Simulation summary

compound	symmetry	method	result
Fe₂IrPt	I4/mmm, no. 139	r2SCAN + spin-orbit coupling	orbital moments (spins along a, Fe) 0.075 μB
Mn6CoRh	P4/mmm	r2SCAN + spin-orbit coupling	orbital moments (spins along a, Rh) 0.019 μB